a Si dangling bond (backed by two Si and one O) near the interface of SiO2 on Si0.75Ge0.25(001) strained to Si, 0.7 Å into the Si0.75Ge0.25 from interface 2, total charge 0, reaction: Si-H + H′2 → Si-H′ + HH′ / HSE (remark: one path at one site in one model; the products have a lower arrangement; this method missed its lab check) / energy of the final state relative to the neutral passivated site alone and H2 in the gas 0.83 eV
•N≡Si2Ga center near the Si3N4 interface with polar GaN surfaces, 1.3 Å into the amorphous Si3N4 from interface 1, the Ga face, (0001), of GaN against Si3N4, total charge 0, reaction: N-H + H′2 → N-H′ + HH′ / r²SCAN+rVV10 (remark: one path at one site in one model; an end point may not be fully relaxed; the path dips below its end; not checked against measurements) / energy of the final state relative to the neutral passivated site alone and H2 in the gas 1.09 eV
N dangling bond bonded to three Ga, close to the interface of Si3N4 on polar Al0.25Ga0.75N faces, 0.9 Å into the Al0.25Ga0.75N from interface 2, the N face, (000-1), of Al0.25Ga0.75N against Si3N4, total charge 0, reaction: N-H + H′2 → N-H′ + HH′ / HISS (remark: one path at one site in one model; an end point may not be fully relaxed; the path dips below its end; not checked against measurements) / energy of the final state relative to the neutral passivated site alone and H2 in the gas 0.81 eV